Crystal  Space group  Case  Method  Remark  Result
amorphous InZnO_x (In/Zn = 1/1)  -  H atom (neighbours Zn at 1.79 Å (which has 3 O), In at 1.98 Å (5 O), In at 2.02 Å (5 O); nearest O at 2.46 and 2.47 Å; H at 2.19 Å) at an O vacancy holding two H (charge 0; as two H on metals; the missing O was bonded to 3 In and 1 Zn; nearest metals Zn at 1.9 Å, In at 2.1 Å, In at 2.2 Å, In at 2.7 Å and Zn at 3.2 Å)  LAK on r²SCAN geometries  such values missed their lab check, which had only other elements; a learned potential made the glass; the sign means little, as η is near 1  ²H NMR quadrupolar coupling parameter C_Q 0.040 MHz; electric field gradient asymmetry parameter 0.98
[Hf(O₂)(OH)₄(H₂O)]2− in water  -  pentagonal bipyramidal, singlet, ligand bound by 2 O; ligand, in any protonation state: peroxide  B3LYP-D4/C-PCM with 12 explicit outer waters  -  mean hafnium–ligand oxygen bond length 2.106 Å; ⟨r(Hf–OOH)⟩ 2.144 Å; ⟨r(Hf–OH2)⟩ 2.338 Å; number of hydrogen bonds accepted from the solute by outer-shell water molecules 5; no. of H-bonds accepted from outer H₂O 11
H-covered Si(001)-2×1, with its top two layers of Ge  -  reaction H* + H* → H2(g) (recombinative desorption; both atoms leave one Ge atom) with both atoms from the first of two neighbouring top atoms that aren't dimerised (GeH-H and GeH-H), surface supercell of 2.36 nm²  r²SCAN+rVV10  -  transition-state interatomic distance of the H–H bond made in the reaction 1.27 Å; TS bond length of the shorter of the two Ge–H bonds that are cleaved 1.59 Å; TS bond length of the longer of the two Ge–H bonds that are cleaved 1.71 Å; lower bound on ν_imag at the transition state 1102 cm-1
bare Cu(111)  -  surface Cu atom (bonded to 9 Cu, and to Br and Ge of the adsorbate; level with the adsorbate-free surface's top heavy atom; one of 2 alike) beside reacted GeBr4 (split into Br2Ge (on Cu) and 2 × Br (on Cu)), coverage 1.14 per nm²  r²SCAN ΔSCF on r²SCAN+rVV10 geometries  its lab check passed, but had no case like this; other products may be lower  Cu 2p3/2 XPS peak position on a Fermi-referenced binding-energy scale calibrated with one measured line 932.83 eV; copper 2p3/2 core-electron binding energy shift (ΔCEBE) from the same level in the substrate 0.03 eV; Cu 2p3/2 BE shift from the substrate line (initial-state part only) -0.11 eV; core-hole screening contribution to the Cu 2p3/2 BE shift relative to the substrate signal 0.14 eV
t-Hf₀.₇₅Zr₀.₂₅O₂:Sr (P42/nmc) with 3.12% Sr on the cation sublattice and 1.56% charge-compensating V_O on the O sublattice  -  cell and ions relaxed to zero stress, single Hf₂₃Zr₈SrO₆₃ SQS cell  LDA  not checked against measurements; the tetragonal cell is distorted, and is tetragonal only on average  pseudocubic lattice parameter, shortest axis 5.047 Å; intermediate-length cell edge in the pseudocubic setting 5.055 Å; max(apc, bpc, cpc) 5.078 Å
non-crystalline InGaZnO₄ formed by cooling at 270 kelvin per picosecond  -  Ga atom (with a share of the trapped electrons; neighbours O at 1.84, 1.96 and 1.99 Å; nearest metal Ga at 2.46 Å; 3.64 Å from the defect) at interstitial H (charge -1; as a hydroxyl; nearest metals Zn at 2.6 Å, In at 2.6 Å, In at 2.7 Å, Ga at 3.0 Å and In at 3.4 Å)  HSE06 on r²SCAN geometries  such values missed their lab check; a learned potential made the glass; metals trap two of the electrons, and in HSE06 such forms are almost never as stable as charge +1  gallium-71 quadrupolar coupling C_Q 23.2 MHz; electric field gradient asymmetry parameter 0.21
Al₃Sc  Pm3̄m  substitutional silicon impurity at the scandium site (Si_Sc)  RPBE + defect scattering theory  not checked against measurements  residual resistivity per atomic percent in the dilute limit 10.6 μΩ cm per at.%
initially bare rutile TiO2(110), after replacing 5.2 O per nm² by 2 F each  -  1.15 nm² cell  HSE06//r²SCAN+rVV10  sensitive to the slab's thickness  energy of the highest occupied electronic state in the slab's upper half, with the vacuum level at zero -10.03 eV; E_LUMO − E_vac for the upper half of the slab -6.46 eV